[DFT-r2SCAN] cubic SrTiO3 (Pm-3m), interstitial Ni (remark: a lower state may be missing): unpaired-electron count n_unp at a net charge of +4 = 2, unpaired-electron count n_unp at a net charge of +3 = 1, unpaired-electron count n_unp at a net charge of +2 = 0.0, unpaired-electron count n_unp at a net charge of +1 = 1, local magnetic moment on the Ni atom in charge state +4, within its PAW sphere = 0.57 μ_B, local magnetic moment on the Ni atom in charge state +3, within its PAW sphere = 0.52 μ_B
[DFT-r2SCAN] B-Ta2O5 (C2/c), Ti on Ta's site: unpaired-electron count n_unp at a net charge of -1 = 0.0, unpaired-electron count n_unp at a net charge of -2 = 1, local magnetic moment on the Ti atom in charge state -2, within its PAW sphere = 0.60 μ_B
[DFT-r2SCAN] monoclinic hafnium dioxide (P21/c), Ru interstitial defect (remark: the spin is unsure; a lower state may be missing): unpaired-electron count n_unp at a net charge of -2 = 0.0, local magnetic moment on the Ru atom in charge state +5, within its PAW sphere = 0.72 μ_B, local magnetic moment on the Ru atom in charge state +4, within its PAW sphere = 1.41 μ_B, local magnetic moment on the Ru atom in charge state +3, within its PAW sphere = 0.79 μ_B, local magnetic moment on the Ru atom in charge state +1, within its PAW sphere = 0.86 μ_B
[DFT-r2SCAN] ZnInGaO4 (R3m), Re on Zn's site (remark: the spin is unsure): unpaired-electron count n_unp at a net charge of +5 = 0.0, unpaired-electron count n_unp at a net charge of +4 = 1, unpaired-electron count n_unp at a net charge of +3 = 2, unpaired-electron count n_unp at a net charge of +2 = 1, local magnetic moment on the Re atom in charge state +4, within its PAW sphere = 0.73 μ_B, local magnetic moment on the Re atom in charge state +3, within its PAW sphere = 1.54 μ_B
[DFT-r2SCAN] sinoite (disilicon dinitride oxide), Ca incorporated on the Si sublattice: unpaired-electron count n_unp at a net charge of -1 = 1, unpaired-electron count n_unp at a net charge of -2 = 0.0
[r²SCAN+rVV10] zinc-blende indium(III) arsenide (F-43m), Sr incorporated on the In sublattice: unpaired-electron count n_unp at a net charge of 0 = 1, unpaired-electron count n_unp at a net charge of -1 = 0.0, local magnetic moment on the Sr atom in charge state 0, within its PAW sphere = 0.04 μ_B
[DFT-r2SCAN] InAl7N8 (Cm), Pb incorporated on the In sublattice, an ordered alloy: unpaired-electron count n_unp at a net charge of +1 = 0.0, unpaired-electron count n_unp at a net charge of 0 = 1, unpaired-electron count n_unp at a net charge of -1 = 0.0, local magnetic moment on the Pb atom in charge state 0, within its PAW sphere = 0.14 μ_B
[r²SCAN+rVV10] 2H-tungsten diselenide (P63/mmc), I incorporated on the Se sublattice: unpaired-electron count n_unp at a net charge of +1 = 0.0, unpaired-electron count n_unp at a net charge of 0 = 1, local magnetic moment on the I atom in charge state 0, within its PAW sphere = 0.05 μ_B
[DFT-r2SCAN] tetragonal perovskite barium titanium oxide, W interstitial defect (remark: the perfect host is probably unstable at 0 K; the spin is unsure; a lower state may be missing): unpaired-electron count n_unp at a net charge of +5 = 1
[DFT-r2SCAN] zinc-blende silicon carbide, Ru incorporated on the Si sublattice (remark: the spin is unsure): unpaired-electron count n_unp at a net charge of +2 = 2, unpaired-electron count n_unp at a net charge of +1 = 1, unpaired-electron count n_unp at a net charge of 0 = 0.0, local magnetic moment on the Ru atom in charge state +2, within its PAW sphere = 1.20 μ_B, local magnetic moment on the Ru atom in charge state +1, within its PAW sphere = 0.69 μ_B
[DFT-r2SCAN] diamond cubic silicon (Fd-3m), substitutional F atom: unpaired-electron count n_unp at a net charge of +1 = 0.0, unpaired-electron count n_unp at a net charge of 0 = 1, unpaired-electron count n_unp at a net charge of -1 = 0.0, local magnetic moment on the F atom in charge state 0, within its PAW sphere = 0.02 μ_B
[DFT-r2SCAN] anatase titania, C incorporated on the Ti sublattice: unpaired-electron count n_unp at a net charge of +4 = 0.0, unpaired-electron count n_unp at a net charge of +3 = 1, unpaired-electron count n_unp at a net charge of +2 = 0.0, unpaired-electron count n_unp at a net charge of 0 = 0.0